{"compound": "ordered MoSe1.8Te0.2", "space_group": "Cm, No. 8", "system": "two-dimensional crystal, 1-layer-thick film", "method": "r2SCAN+D3(BJ)", "remark": "doubtful", "CBM depth below vacuum [eV]": 4.05}
{"compound": "TiAgAl3", "space_group": "R3m, No. 160", "system": "neutral aluminum monovacancy (next to 3 Ag and 9 Al), 35-atom supercell", "method": "SOGGA11", "average DOS within approximately ±0.4 eV of the Fermi level [states/eV per atom]": 0.614}
{"compound": "Hf2MoPtSi2", "space_group": "Pmn21, No. 31", "method": "PET-MAD-S 1.6 (machine-learned potential)", "volume [Å3/atom]": 16.3}
{"compound": "(11-20)-oriented Eu2O2S surface", "space_group": "P-3m1, No. 164", "system": "3.8 Å thick film", "method": "DFT-HSE06", "E_vac − E_VBM [eV]": 5.23}
{"compound": "SrCo2GeP", "space_group": "I4mm", "system": "(100) surface, 5.7 Å film", "method": "DFT-r2SCAN", "mean nearest-neighbour (NN) spacing [Å]": 2.367, "extent of the slab's atomic coordinates along the surface normal [Å]": 4.567, "closest atom–atom distance [Å]": 2.073}
{"compound": "Nb2CrFeRu2", "space_group": "C2/m, No. 12", "method": "DFT-r2SCAN", "remark": "doubtful: it includes the strain energy of another functional's geometry", "formation energy per atom [eV/atom]": -0.05}
{"compound": "CaCdI4", "space_group": "C2/m", "system": "neutral O interstitial, 36-atom cell", "method": "r2SCAN+D4", "calculated largest Eg near the Fermi energy [eV]": 2.421, "calculated E_LUMO − E_HOMO [eV]": 2.421}
{"compound": "FeCo7Ni2", "space_group": "P3m1, No. 156", "system": "ruthenium substitutional on cobalt (site 2 of 7), Ru doping level: 3.57%", "method": "DFT-r2SCAN", "average DOS within approximately ±0.4 eV of the Fermi level [states/eV per atom]": 0.757, "spin polarization P close to the Fermi level [%]": -65.36, "net μ_spin per cell [μ_B]": 66.32, "highest spin moment of any atom [μ_B]": 2.865}
{"compound": "Y2AgAl8", "space_group": "Cmmm", "method": "DFT-r2SCAN", "average DOS within approximately ±0.4 eV of the Fermi level [states/eV per atom]": 0.322}
{"compound": "(010)-oriented ordered In0.25Al0.75P surface", "space_group": "Cm, No. 8", "system": "7.9 Å thick film", "method": "DFT (LDA)", "CBM depth below vacuum [eV]": 3.96}
{"compound": "(11-20)-oriented Sr2P surface", "space_group": "R-3m, No. 166", "system": "8.8 Å thick film", "method": "r2SCAN+SOC", "remark": "doubtful: the gap is so narrow that the bands may be crossed or inverted", "calculated Eg [eV]": 0.03}
{"compound": "SrSn2Te3", "space_group": "Pmc21", "method": "DFT-r2SCAN", "calculated minimum direct band gap [eV]": 0.770}
{"compound": "Y2CuNi3Ge4", "space_group": "P-4m2, No. 115", "system": "lead substitutional on germanium (site 2 of 3), sublattice concentration 1/12", "method": "TASK", "average DOS within approximately ±0.4 eV of the Fermi level [states/eV per atom]": 0.398}
{"compound": "WGe2", "space_group": "Cmcm", "method": "DFT-PBEsol", "formation energy per atom [eV/atom]": 0.18}
{"compound": "orthorhombic SrCuO2", "system": "ruthenium substitutional on copper, sublattice concentration 1/8", "method": "DFT-r2SCAN", "remark": "doubtful: the run may have ended in a false, metastable or unconverged electronic or spin state", "spin polarization P close to the Fermi level [%]": -29.69, "net μ_spin per cell [μ_B]": 3.996}
{"compound": "(11-20)-oriented CaAuAs surface", "space_group": "P63mc, No. 186", "system": "6.6 Å thick film", "method": "DFT-PBEsol", "E_vac − E_VBM [eV]": 4.54}